Calculated properties

When ZrTaSi$_2$ (Pmc2$_1$) is calculated with r²SCAN, the E$_{form}$ is -0.69 eV atom⁻¹.